Simulation summary

r2SCAN gives CdBa2As2 (Cmc21) a conduction-band effective mass of 0.19 m_0.
r2SCAN+U gives MnNiTl2O6 (R3) a conduction-band effective mass of 0.31 m_0.
r2SCAN+rVV10 gives AgAlS2 (silver thioaluminate) (P-4m2) a conduction-band effective mass of 0.25 m_0.
HSE06 with spin-orbit coupling where it matters gives NaCaIBr2 (Cmcm) (carriers: both) a conduction-band effective mass of 0.33 m_0.
r2SCAN gives BiTaO4 (bismuth orthotantalate) (C2/c) a conduction-band effective mass of 1.44 m_0.
r2SCAN gives AlTaO4 (aluminum orthotantalate) (I41md) a conduction-band effective mass of 1.36 m_0.
r2SCAN+rVV10 gives NbGaSr2O6 (I4/m) a conduction-band effective mass of 1.87 m_0.
r2SCAN+rVV10 gives HfRb2I6 (P4/mnc) a conduction-band effective mass of 1.38 m_0.
r2SCAN gives Ba2SrAsN (Cmcm) a conduction-band effective mass of 0.40 m_0.
r2SCAN predicts that Ba2TiO6Te (R3m) has a conduction-band effective mass of 1.63 m_0.
r2SCAN gives Ga7Cu3S12 (P-4) a conduction-band effective mass of 0.25 m_0.
r2SCAN+D4 predicts that CuLuSe2 (Pnma) has a conduction-band effective mass of 0.58 m_0.
r2SCAN+rVV10 gives MnCl3 (manganic chloride) (P31) a conduction-band effective mass of 6.07 m_0.
r2SCAN gives NaCuO2 (sodium cuprate(III)) (C2/m) a conduction-band effective mass of 0.92 m_0.
r2SCAN gives Sn2BaRaO6 (P4/mmm) a conduction-band effective mass of 0.18 m_0.
r2SCAN gives α-tellurium(IV) oxide a conduction-band effective mass of 1.07 m_0.
r2SCAN+rVV10 predicts that RhTeBr (C2/m) has a conduction-band effective mass of 0.45 m_0.
r2SCAN+rVV10 predicts that In4SnTeI4 (I4) has a conduction-band effective mass of 0.36 m_0.
HSE06 with spin-orbit coupling where it matters gives In3CaP3 (P3m1) a conduction-band effective mass of 0.16 m_0.
r2SCAN gives GaTlO2 (Ima2) a conduction-band effective mass of 0.53 m_0.
r2SCAN+rVV10 gives double perovskite caesium silver indium bromide (Fm-3m) a conduction-band effective mass of 0.21 m_0.
r2SCAN gives Ba2CdSi2O7 (P-421m) a conduction-band effective mass of 0.49 m_0.
r2SCAN gives Zn2LiBO4 (Pnma) a conduction-band effective mass of 0.42 m_0.
r2SCAN gives TaNaO2 (P63/mmc) a conduction-band effective mass of 1.28 m_0.
r2SCAN+rVV10 predicts that NaCs2SbCl6 double perovskite has a conduction-band effective mass of 0.63 m_0.
r2SCAN gives PbCaS2 (I41/amd) a conduction-band effective mass of 0.28 m_0.
r2SCAN predicts that CuYTe2 (P3m1) has a conduction-band effective mass of 0.52 m_0.
r2SCAN+D4 gives SeS2 (selenium disulphide) (P-3m1) a conduction-band effective mass of 0.17 m_0.